Simulation summary

Q: What does rev-vdW-DF2 give for the (001) surface of Rh2B (space group Pnnm) (9.4 Å film)?
A: The work function is 5.31 eV.

Task: estimate the r2SCAN result for a (10-11)-oriented surface of quicksilver (Hg) (space group P63/mmc) (film thickness 10.0 Å) (remark: doubtful).
Answer: work function 4.29 eV
In experiments on Hg (solid), the work function is 4.49 eV (bulk, stated for liquid or solid).